DFT results

crystal	system	functional	remark	result
a-InGaZnO4 obtained at a quenching rate of 270 K ps⁻¹	Zn atom (bonded to 5 O; 2.51 Å from the defect) at interstitial H (charge +1; as a hydroxyl; nearest metals Zn at 2.5 Å, Zn at 2.5 Å, In at 2.7 Å, Ga at 3.0 Å and Ga at 3.0 Å)	LAK on r²SCAN geometries	such values missed their lab check; a learned potential made the glass; the sign means little, as η is near 1	quadrupole coupling C_Q of ⁶⁷Zn 8.7 MHz
a-SiO2 slab with 4.1 surface OH per nm²	reaction O-H* + MoO2Br2 → O-MoO2Br* + HBr at a full inhibitor layer of (dimethylamino)trimethylsilane (bound by SiMe3(NMe2) + H* → SiC3H9* + C2H7N; 2.8 per nm²), less one molecule per cell,, surface cell area 1.45 nm², p = 10 Pa	transition-state theory on HSE06-D3(BJ)//r²SCAN+rVV10	not checked against measurements; one patch of a glass that a learned potential made; the slab has a lower form; with estimated vibrations	log10 of the net rate per site in s⁻¹, ignoring competing reactions (250 °C) -2.0; log10 of the net rate per site in s⁻¹, ignoring competing reactions (400 °C) -1.7; log10 of the net rate per site in s⁻¹, ignoring competing reactions (550 °C) -1.4
sphalerite (zinc monosulfide)	defect pair of a H interstitial and a Na-on-Zn substitution (H_{i}–Na_{Zn}), charge 0, C3v symmetry, local vibrational mode: the 6th highest of 8, mostly of atoms other than the defect's H and Na, 2-fold degenerate, in a phonon gap	r²SCAN	-	share of the mode's kinetic energy (on an S 1.35 Å from the defect's H) 0.63; share of the mode's kinetic energy (on a nearby Zn) 0.06; share of the mode's kinetic energy (on the defect's H) 0.06
baddeleyite-type hafnium(IV) oxide	As-on-Hf substitution (As_{Hf}), charge 0, spin 1/2, about C1 symmetry, nucleus: O with 1 As at 1.79 Å and 2 Hf at 2.13 to 2.18 Å, 1.79 Å from the atom with the most spin	HSE06	this charge is never the stable one	net p spin on the atom (in its PAW sphere) 0.077 electrons
Ru(0001) (clean surface)	reaction RuCpEt(CO)2 → Ru(C5H5)Et(CO)* + CO* (RuCpEt(CO)2 = dicarbonyl(cyclopentadienyl)(ethyl)ruthenium) at a full inhibitor layer of butanethiol (bound by BuSH → C4H9S* + ½ H2; 5.7 per nm²), less one molecule per cell,, surface cell area 1.57 nm², p = 10 Pa	transition-state theory on r²SCAN+rVV10	not checked against measurements; from a constrained structure, not a true saddle; the inhibitors move aside, over an unknown barrier; the product can fall back, so it assumes a further step that takes 1 s; the top may be a constrained point on the way into the layer; with estimated vibrations	log10 of the net rate per site in s⁻¹, ignoring competing reactions (150 °C) -11.0; log10 of the net rate per site in s⁻¹, ignoring competing reactions (250 °C) -9.4; log10 of the net rate per site in s⁻¹, ignoring competing reactions (350 °C) -9.1
bare Mo(110) slab	Mo atom (bonded to 5 Cl, and to 2 Mo of the surface) of intact adsorbed MoCl5, at a coverage of 0.89/nm²	PBEsol ΔSCF on r²SCAN+rVV10 geometries	its lab check passed, but had no case like this; may be in another magnetic state; at best metastable, as a reacted form is lower; less sure for a transition metal in a compound	core-level Mo 3d5/2 binding energy (from the Fermi level, calibrated to one measured line) 228.01 eV; core-level Mo 3d5/2 binding-energy shift (relative to the substrate's own line) 0.11 eV